Calculated properties

## germanium dangling bond with two Ge neighbors and one O neighbor, near the interface between Ge(001) and HfO2, 0.4 Å into the Ge from interface 2, the lower (001) face of Ge against HfO2, total charge 0, reaction: among the atoms of Ge• + HF, a step that breaks Ge-O, O-Hf, O-Hf, O-Hf, Hf-O, Hf-O, Hf-O, O-Hf, O-Hf, O-Hf, O-H and Hf-F and forms Ge-F and Ge-H
HISS results
remark: one path at one site in one model; the start was held apart, and is no minimum; may include a change elsewhere in the stack; the path dips below its start; not checked against measurements
initial-state energy relative to the isolated neutral dangling bond and gas-phase HF: -0.67 eV